otherwise H-covered Si0.25Ge0.75(001)-2×1, reaction SiH2Cl2(g) → SiH2Cl* + Cl* (dissociative adsorption) at the two atoms of one dimer (bare Si and bare Si), 2.51 nm² cell by HSE06-D3(BJ)//r²SCAN+rVV10 (remark: r2SCAN+rVV10 missed its lab check on barriers; one random arrangement of the alloy) → E_a (relative to the adsorbed state) 0.13 eV, TS energy vs. separated reactants -0.47 eV, energy barrier of the reverse step 2.06 eV, overall reaction barrier, maximum energy rise from any state to a subsequent state 0.13 eV
a-SiO2 (4.1 OH/nm²), etch step (*O)2SiF2 + HF(g) + MeOH(g) → (*O)SiF3 + *OH + CH3OH(g) (HF breaking the Si-O back bond, with MeOH as the proton's relay; once the site has reacted with 1 HF), at the Si that starts bonded to F at 1.57, F at 1.58, O at 1.60 and O at 1.61 Å, whose 1.61 Å bond breaks, 1.45 nm² cell by HSE06-D3(BJ)//r²SCAN+rVV10 (remark: r2SCAN+rVV10 missed its lab check on barriers; a higher saddle may lie on the way; one patch of a glass that a learned potential made; one site of one small amorphous model; the surface is metastable, as it has a lower form) → forward barrier from the adsorbed state 0.61 eV, E_TS (relative to separated reactants) -0.93 eV, backward barrier from a reaction intermediate 0.24 eV, maximum energy increase from any state to any later state along the reaction path, counting desorption 0.98 eV
bare Si(111)-(2×2) surface with adatoms, reaction SiH2Cl2(g) → SiHCl2* + H* (dissociative adsorption; SiHCl2 goes to the Si adatom and H to the Si rest atom) at an adatom and the nearest rest atom (bare Si and bare Si), 1.54 nm² cell by r²SCAN+rVV10 (remark: this method missed its lab check on barriers) → E_a (relative to the adsorbed state) 0.65 eV, TS energy vs. separated reactants 0.27 eV, energy barrier of the reverse step 2.18 eV, overall reaction barrier, maximum energy rise from any state to a subsequent state 0.65 eV
HfO2 glass, reaction Hf-O + NH3 → Hf-NH2 + H-O of one molecule with one Hf-O bond, at one 1.92 Å bond picked for a low transition state and for a low product, with the attacked Hf bonded to 7 O, and the leaving O to 2 Hf at an angle of 113° to the bond by r²SCAN on r²SCAN+rVV10 geometries (remark: barely checked against measurements; a learned potential made the glass; other bonds change too; probably about 0.2 eV too low, to judge by coupled cluster on molecules; the search is unsure in glasses with a metal; includes the molecule's move from another atom, where it may react more easily; the attacked bond doesn't fully break) → ΔE‡ relative to the molecule's lowest minimum beside the bond 0.72 eV